Calculated properties

La4NS3Cl3 (P63mc, No. 186) was studied in DFT (r2SCAN), where its number of electrons in occupied 3p states per S atom equals 4.7, its occupied S 3p band centre relative to the VBM equals -1.26 eV, its number of electrons in occupied 3p states per Cl atom equals 5.4 and its occupied Cl 3p band centre relative to the VBM equals -3.48 eV. LiThPdIn (F-43m) was studied in DFT (r2SCAN), where its ΔH_f equals -0.61 eV atom⁻¹. Within DFT (r2SCAN), PrNi2Si2 (I4/mmm, No. 139) is found to have a plasma energy of 4.83 eV, a √⟨v_F²⟩ of 4.83 ×10⁵ m/s, a resistivity–mean free path product (ρλ) of 11.2 ×10⁻¹⁶ Ω m², a ħω_p,min of 4.45 eV, a maximum plasma frequency of 5.51 eV and a ρ_0λ along the best axis of 9.79 ×10⁻¹⁶ Ω m². Within DFT (r2SCAN), Ti3Ru4Al (I4/mmm, No. 139) is found to have a B_0 of 229 GPa. Ca3Y3ScS8 (R-3m, No. 166) was studied in DFT (r2SCAN), where its Ca 3d contribution to N(E_F) in states per eV per Ca atom equals 0.24, its Y 4d contribution to N(E_F) in states per eV per Y atom equals 0.68, its Sc 3d contribution to N(E_F) in states per eV per Sc atom equals 0.53 and its S 3p contribution to N(E_F) in states per eV per S atom equals 0.042. LiGaP2Se6 (P-31c) was studied in r²SCAN+rVV10, where its calculated minimum vertical gap between the valence and conduction bands equals 1.51 eV. Within r²SCAN+rVV10, Sn-119 Mossbauer data on NaSnVCl6 (P-31c, No. 163) is found to have a Sn IS vs. CaSnO3 or SnO2 of 4.34 mm/s, a quadrupole splitting (QS) at the Sn site of -0.01 mm/s, a principal component of the electric field gradient at the tin site of 0.069 ×10²¹ V/m² and an asymmetry parameter η of the Sn EFG tensor of 0.00. Within DFT (r2SCAN), Y5Ni (C2/m, No. 12) is found to have a g(E_F) of 0.83 per eV per atom.